Calculated properties

## solid Mn(C2H12B2N)2 (C2H12B2N has SMILES [BH3-][N+]([BH3-])(C)C), molecular solid, space group: I-42d, formula units per primitive cell: 4
r2SCAN-D4//rev-vdW-DF2 results
remark: the same calculation in rev-vdW-DF2 missed its lab check on differences between like compounds
static sublimation energy (no vibrations): 87.6 kJ/mol
sublimation enthalpy at 298 K: 83.6 kJ/mol
D4 dispersion part of the static sublimation energy: 54.7 kJ/mol

## crystalline Os3(CO)9Se2, molecular solid, space group: P-1, formula units per primitive cell: 2
r2SCAN+rVV10//rev-vdW-DF2 results
remark: the same calculation in rev-vdW-DF2 missed its lab check on differences between like compounds
static sublimation energy (no vibrations): 134.5 kJ/mol
sublimation enthalpy at 298 K: 130.1 kJ/mol

## solid Fe(C9H11O)(C5H5) (C9H11O has SMILES CCCC([O-])=C1C=CC=C1), molecular crystal, space group P212121, 4 formula units per primitive cell
r2SCAN-D4//rev-vdW-DF2 results
remark: the same calculation in rev-vdW-DF2 missed its lab check on differences between like compounds
static sublimation energy (no vibrations): 104.2 kJ/mol
sublimation enthalpy at 298 K: 99.0 kJ/mol
D4 dispersion part of the static sublimation energy: 61.2 kJ/mol

## sublimation Ti2(thd)2(OiPr)6(s) → Ti2(thd)2(OiPr)6(g), molecular crystal, space group P-1, Z = 1 per primitive cell, hypothetical packing taken from the Hf analogue, ordered model of a disordered crystal
PBE0-D4//rev-vdW-DF2 results
remark: the same calculation in rev-vdW-DF2 missed its lab check on differences between like compounds
static sublimation energy (no vibrations): 160.8 kJ/mol
sublimation enthalpy at 298 K: 158.9 kJ/mol
D4 dispersion part of the static sublimation energy: 196.7 kJ/mol

## solid C6H14S2Te (SMILES CC(C)S[Te]SC(C)C), molecular solid, space group: P-1, formula units per primitive cell: 2
rev-vdW-DF2 results
remark: this method missed its lab check on differences between like compounds; this functional's sublimation energies depend on the pseudopotentials
static sublimation energy (no vibrations): 110.6 kJ/mol
sublimation enthalpy at 298 K: 106.4 kJ/mol
energy to separate the crystal into unrelaxed molecules: 124.2 kJ/mol
energy change of a free molecule on relaxing from its shape in the crystal: -13.5 kJ/mol

## sublimation Hf2(thd)2(OiPr)6(s) → Hf2(thd)2(OiPr)6(g), molecular crystal in P-1, 1 formula unit in the primitive cell, disorder replaced by one ordered configuration
r2SCAN-D4//rev-vdW-DF2 results
remark: the same calculation in rev-vdW-DF2 missed its lab check on differences between like compounds
static sublimation energy (no vibrations): 167.5 kJ/mol
sublimation enthalpy at 298 K: 165.8 kJ/mol
D4 dispersion part of the static sublimation energy: 125.4 kJ/mol

## solid Os(C9H12)(C6H10)(CO) (C9H12 has SMILES C1=CC2CC=CC(C1)C2, C6H10 has SMILES C=C(C)C(=C)C), molecular crystal, space group P-1, 2 formula units per primitive cell, hypothetical packing copied from the Ru analogue
rev-vdW-DF2 results
remark: this method missed its lab check on differences between like compounds; this functional's sublimation energies depend on the pseudopotentials
static sublimation energy (no vibrations): 111.9 kJ/mol
sublimation enthalpy at 298 K: 107.8 kJ/mol
energy to separate the crystal into unrelaxed molecules: 114.0 kJ/mol
energy change of a free molecule on relaxing from its shape in the crystal: -2.1 kJ/mol

## solid Cr(C10H21O)3O (C10H21O has SMILES CC(C)(C)C(C)([O-])C(C)(C)C), molecular solid, space group: C2/c, formula units per primitive cell: 4
PBE0-D4//rev-vdW-DF2 results
remark: the same calculation in rev-vdW-DF2 missed its lab check on differences between like compounds
static sublimation energy (no vibrations): 125.3 kJ/mol
sublimation enthalpy at 298 K (estimated as the static energy minus 2RT): 120.4 kJ/mol
D4 dispersion part of the static sublimation energy: 157.8 kJ/mol

## solid Sm(C4H14NSi2)3(thf)2 (C4H14NSi2 has SMILES C[SiH](C)[N-][SiH](C)C), molecular crystal, space group P21/c, 4 formula units per primitive cell
rev-vdW-DF2 results
remark: this method missed its lab check on differences between like compounds; this functional's sublimation energies depend on the pseudopotentials
static sublimation energy (no vibrations): 172.2 kJ/mol
sublimation enthalpy at 298 K (estimated as the static energy minus 2RT): 167.2 kJ/mol
energy to separate the crystal into unrelaxed molecules: 179.1 kJ/mol
energy change of a free molecule on relaxing from its shape in the crystal: -6.9 kJ/mol

## solid Fe(C11H19Si)2 (C11H19Si has SMILES CC(C)(C)[Si](C)(C)[c-]1cccc1), molecular crystal, space group Pbcn, 4 formula units per primitive cell
PBE0-D4//rev-vdW-DF2 results
remark: the same calculation in rev-vdW-DF2 missed its lab check on differences between like compounds
static sublimation energy (no vibrations): 115.4 kJ/mol
sublimation enthalpy at 298 K (estimated as the static energy minus 2RT): 110.4 kJ/mol
D4 dispersion part of the static sublimation energy: 138.4 kJ/mol

## solid Fe(C8H9O2)2 (C8H9O2 has SMILES CCOC([O-])=C1C=CC=C1), molecular solid, space group: P21/c, formula units per primitive cell: 4
r2SCAN-D4//rev-vdW-DF2 results
remark: the same calculation in rev-vdW-DF2 missed its lab check on differences between like compounds
static sublimation energy (no vibrations): 114.2 kJ/mol
sublimation enthalpy at 298 K (estimated as the static energy minus 2RT): 109.3 kJ/mol
D4 dispersion part of the static sublimation energy: 69.9 kJ/mol

## sublimation 1/3 Ag3(C8H10F3N2)3(s) → AgC8F3H10N2(g) (C8H10F3N2 has SMILES CC(C)(C)c1cc(C(F)(F)F)[n-]n1), molecular solid, space group P21/c, 4 f.u. per primitive cell, ordered approximation to the disordered crystal
r2SCAN-D4//rev-vdW-DF2 results
remark: the same calculation in rev-vdW-DF2 missed its lab check on differences between like compounds
static sublimation energy (no vibrations): 285.6 kJ/mol
sublimation enthalpy at 298 K (estimated as the static energy minus 2RT): 280.6 kJ/mol

## solid Zr(C5Me5)2H2, molecular crystal, space group P21212, 8 formula units per primitive cell
rev-vdW-DF2 results
remark: this method missed its lab check on differences between like compounds; this functional's sublimation energies depend on the pseudopotentials
static sublimation energy (no vibrations): 123.7 kJ/mol
sublimation enthalpy at 298 K (estimated as the static energy minus 2RT): 118.7 kJ/mol
energy to separate the crystal into unrelaxed molecules: 127.5 kJ/mol
energy change of a free molecule on relaxing from its shape in the crystal: -3.9 kJ/mol

## solid La(C5HMe4)3 (C5HMe4 has SMILES Cc1c(C)c(C)[cH-]c1C), hypothetical R-3 molecular crystal with 2 formula units in the primitive cell, packing taken from the Ce analog
r2SCAN-D4//rev-vdW-DF2 results
remark: the same calculation in rev-vdW-DF2 missed its lab check on differences between like compounds
static sublimation energy (no vibrations): 135.1 kJ/mol
sublimation enthalpy at 298 K: 131.2 kJ/mol
D4 dispersion part of the static sublimation energy: 91.5 kJ/mol

## solid Mg(C11H25N2Si)2 (C11H25N2Si has SMILES CC(C)[N-][Si](C)(C)CN1CCCCC1), molecular solid, space group: P21/c, formula units per primitive cell: 4
r2SCAN-D4//rev-vdW-DF2 results
remark: the same calculation in rev-vdW-DF2 missed its lab check on differences between like compounds
static sublimation energy (no vibrations): 127.1 kJ/mol
sublimation enthalpy at 298 K (estimated as the static energy minus 2RT): 122.1 kJ/mol
D4 dispersion part of the static sublimation energy: 91.7 kJ/mol

## solid Cr(C7H5N)2 (C7H5N has SMILES N#Cc1ccccc1), molecular solid, space group: P21/c, formula units per primitive cell: 4
r2SCAN-D4//rev-vdW-DF2 results
remark: the same calculation in rev-vdW-DF2 missed its lab check on differences between like compounds
static sublimation energy (no vibrations): 121.4 kJ/mol
sublimation enthalpy at 298 K: 115.6 kJ/mol
D4 dispersion part of the static sublimation energy: 64.3 kJ/mol

## solid In(C13H25N2)(C4H9)2 (C13H25N2 has SMILES CC(=CC(C)=NC(C)(C)C)[N-]C(C)(C)C, C4H9 has SMILES [CH2-]C(C)C), hypothetical P21/c molecular crystal with 4 formula units in the primitive cell, packing taken from the Al analog
PBE0-D4//rev-vdW-DF2 results
remark: the same calculation in rev-vdW-DF2 missed its lab check on differences between like compounds
static sublimation energy (no vibrations): 110.6 kJ/mol
sublimation enthalpy at 298 K (estimated as the static energy minus 2RT): 105.7 kJ/mol
D4 dispersion part of the static sublimation energy: 132.9 kJ/mol

## sublimation Li2(C11H26N3)2(s) → Li2(C11H26N3)2(g) (C11H26N3 has SMILES CN(C)CCN(C)CC[N-]C(C)(C)C), molecular solid, space group P21/c, 4 f.u. per primitive cell, ordered approximation to the disordered crystal
rev-vdW-DF2 results
remark: this method missed its lab check on differences between like compounds; this functional's sublimation energies depend on the pseudopotentials
static sublimation energy (no vibrations): 135.9 kJ/mol
sublimation enthalpy at 298 K (estimated as the static energy minus 2RT): 131.0 kJ/mol
energy to separate the crystal into unrelaxed molecules: 140.2 kJ/mol
energy change of a free molecule on relaxing from its shape in the crystal: -4.3 kJ/mol

## solid Bi2(Et)4Te, molecular solid, SG P43212, 4 f.u./primitive cell
rev-vdW-DF2 results
remark: this method missed its lab check on differences between like compounds; this functional's sublimation energies depend on the pseudopotentials
static sublimation energy (no vibrations): 138.9 kJ/mol
sublimation enthalpy at 298 K: 135.4 kJ/mol
energy to separate the crystal into unrelaxed molecules: 167.4 kJ/mol
energy change of a free molecule on relaxing from its shape in the crystal: -28.4 kJ/mol